{"formula": "α-cristobalite SiO2(101) with 4.9 single silanols per nm²", "case": "band of the bend of CH bonded to two C and Ru (the 6th highest in wavenumber of 8 such; one mode per cell) at the reacting site after the step Ru(chd)(CO)3 → Ru(chd)(CO)2* + CO (chd = 1,3-cyclohexadiene), 1.6 nm² cell", "xc": "r2SCAN+rVV10", "remark": "such values missed their lab check in r2SCAN+rVV10; the product may have lower forms", "ν̃_harm [cm⁻¹]": 973}
{"formula": "half a monolayer of O in threefold-hollow sites on Mo(110), 2×1", "case": "band of the C-H stretch of CH3 bonded to N (the higher in wavenumber of 2 such; one mode per cell) at the reacting site after the step SiMe3(NMe2) → SiMe3* + NMe2*, cell area 1.1 nm²", "xc": "rev-vdW-DF2", "remark": "such values missed their lab check in r2SCAN+rVV10; the product may have lower forms", "ν̃_harm [cm⁻¹]": 2911}
{"formula": "hydroxylated α-Al2O3(0001) (15.3 bridging OH/nm²)", "case": "band of the symmetric Al-C stretch of CH3 bonded to Al (3 modes per cell) at the reacting site after the step O-SiMe3* + Al2Me6 → O-Al2Me5* + SiMe4 (earlier: SiMe3(NMe2) binds at O-H and loses NMe2 as HNMe2), cell area 1.4 nm²", "xc": "rev-vdW-DF2", "remark": "such values missed their lab check in r2SCAN+rVV10; the product may have lower forms; less sure, as it couples to atoms that were held", "intensity-weighted band center in the harmonic approximation [cm⁻¹]": 505}
{"formula": "hydroxylated m-HfO2(-111) (2.3 terminal OH and 2.3 μ-OH per nm²)", "case": "band of the Hf-O stretch of OH bonded to two Hf (mixed with the bend of OH bonded to two Hf; the higher in wavenumber of 2 such; one mode per cell) at the reacting site after the step O-H* + HfBr4 → O-HfBr3* + HBr, cell area 1.3 nm²", "xc": "GGA-PBEsol", "remark": "such values missed their lab check in r2SCAN+rVV10; the product may have lower forms; less sure, as it couples to atoms that were held", "ν̃_harm [cm⁻¹]": 597}
{"formula": "wurtzite GaN", "sg": "P63mc", "case": "Fe on Ga's site next to P on N's site, charge 0, C3v symmetry, local vibrational mode: the 2nd highest of 2, mainly a stretch of Fe-P, in a phonon gap", "xc": "r²SCAN", "remark": "its lab check passed, but had no case like this", "ν_harm [cm⁻¹]": 445}
{"formula": "β-Si3N4(0001) (NH2: 6.0 nm⁻², NH: 6.0 nm⁻²)", "case": "band of the wag of NH2 bonded to Hf and Si (one mode per cell) at the reacting site after the step N-Hf(NH2)(NEtMe)2* + NH3 → N-Hf(NH2)2(NEtMe)* + HNEtMe (earlier: Hf(NEtMe)4 binds at N-H and loses NEtMe as HNEtMe, then NH3 replaces the grafted group's NEtMe with NH2, releasing HNEtMe), cell area 1.5 nm²", "xc": "GGA-PBEsol", "remark": "such values missed their lab check in r2SCAN+rVV10; the product may have lower forms", "ν̃_harm [cm⁻¹]": 786}
{"formula": "amorphous InGaZnO4 with a surface OH density of 6.9 nm⁻²", "case": "band of the Si-H stretch of SiH2 bonded to N and O (the higher in wavenumber of 2 such; one mode per cell) at the reacting site before the step O-SiH2(NHtBu)* + H2O → O-SiH2(OH)* + tBuNH2 (earlier: SiH2(NHtBu)2 binds at O-H and loses NHtBu as tBuNH2), cell area 1.2 nm²", "xc": "rev-vdW-DF2", "remark": "such values missed their lab check in r2SCAN+rVV10; one small patch, and a learned potential made the glass", "ν̃_harm [cm⁻¹]": 2183}
{"formula": "adsorbate-free Ru(0001)", "case": "band of the wag of CH2 bonded to C and two Ru (mixed with the twist of CH2 bonded to C and two Ru; the higher in wavenumber of 2 such; one mode per cell) at the reacting site after the step Et* → CH2=CH2* + H* (earlier: Et is adsorbed alone), cell area 1.0 nm²", "xc": "r2SCAN+rVV10", "remark": "such values missed their lab check in r2SCAN+rVV10; the product may have lower forms", "ν̃_harm [cm⁻¹]": 1090, "harmonic frequency of the deuterated isotopologue (D replacing H) [cm⁻¹]": 831}
{"formula": "clean Si(001)-2×1", "case": "band of the O-H stretch of OH bonded to Si (one mode per cell) at the reacting site after the step H2O(g) → OH* + H* (at the two atoms of one dimer (bare Si and bare Ge)), 2.4 nm² cell", "xc": "GGA-PBEsol", "remark": "the product may have lower forms", "ν̃_harm [cm⁻¹]": 3683}
{"formula": "zinc-blende GaP", "sg": "F-43m", "case": "N–H defect pair (N_P–H_i), charge 0, C3v symmetry, local vibrational mode: the highest of 4, mainly a stretch of N-H", "xc": "RPBE at r2SCAN's lattice", "harmonic frequency calculated in the 64-atom host supercell with one k-point [cm⁻¹]": 2829}
{"formula": "4H-SiC", "case": "Mg–Sc defect pair (Mg_Si–Sc_Si), 4H polytype, charge -1, Cs symmetry, local vibrational mode: the 2nd highest of 3, mostly of atoms other than the defect's Mg, in a phonon gap", "xc": "r²SCAN", "remark": "its lab check passed, but had no case like this; the ground state's spin is unsure", "ν_harm [cm⁻¹]": 686, "harmonic vibrational wavenumber after ²⁴Mg → ²⁶Mg substitution of the defect Mg atom [cm⁻¹]": 685}
{"formula": "2H-MoS2", "sg": "P6_3/mmc", "case": "C–vacancy defect pair (C_S–V_S), 2H polytype, at the measured lattice, charge -1, Cs but nearly C3v symmetry, local vibrational mode: the 3rd highest of 3", "xc": "GGA-PBEsol", "ν_harm [cm⁻¹]": 529}
{"formula": "adsorbate-free Al(111)", "case": "band of the antisymmetric Ru-C stretch of C bonded to O and Ru (mixed with the skeletal bend at C bonded to three C and Ru; 2 modes per cell) at the reacting site after the step Ru(dmbd)(CO)3 → Ru(dmbd)(CO)2* + CO* (dmbd = 2,3-dimethylbutadiene), cell area 1.1 nm²", "xc": "r2SCAN+rVV10", "remark": "such values missed their lab check in r2SCAN+rVV10; the product may have lower forms", "intensity-weighted band center in the harmonic approximation [cm⁻¹]": 490, "harmonic frequency of the deuterated isotopologue (D replacing H) [cm⁻¹]": 453}
{"formula": "adsorbate-free Ir(111)", "case": "band of the skeletal bend at N bonded to two C and two Ir (mixed with the skeletal bend at Ir bonded to 9 Ir and N; the 3rd highest in wavenumber of 3 such; one mode per cell) at the reacting site after the step Ti(NMe2)4 → Ti(NMe2)3* + NMe2*, cell area 1.0 nm²", "xc": "rev-vdW-DF2", "remark": "such values missed their lab check in r2SCAN+rVV10; the product may have lower forms", "ν̃_harm [cm⁻¹]": 323}
{"formula": "adsorbate-free W(110)", "case": "band of the antisymmetric deformation of CH3 bonded to N (the lower in wavenumber of 2 such; 2 modes per cell) at the reacting site after the step SiMe3(NMe2) → SiMe3* + NMe2*, cell area 1.1 nm²", "xc": "r2SCAN+rVV10", "remark": "such values missed their lab check in r2SCAN+rVV10; the product may have lower forms", "intensity-weighted band center in the harmonic approximation [cm⁻¹]": 1379, "harmonic frequency of the deuterated isotopologue (D replacing H) [cm⁻¹]": 987}
{"formula": "adsorbate-free Rh(111)", "case": "band of the skeletal bend at C bonded to Ni, O and Rh (mixed with the skeletal bend at Ni bonded to three C and three Rh; skeletal bend at Rh bonded to C, Ni and 9 Rh; the higher in wavenumber of 2 such; 3 modes per cell) at the reacting site after the step Ni(CO)4 → Ni(CO)3* + CO*, cell area 1.0 nm²", "xc": "rev-vdW-DF2", "remark": "such values missed their lab check in r2SCAN+rVV10; the product may have lower forms", "intensity-weighted band center in the harmonic approximation [cm⁻¹]": 385}
{"formula": "rock-salt MgO", "case": "B–Li defect pair (B_Mg–Li_Mg), charge 0, Cs symmetry, local vibrational mode: the 2nd highest of 4", "xc": "RPBE at r2SCAN's lattice", "remark": "its lab check passed, but had no case like this", "ν_harm [cm⁻¹]": 1072}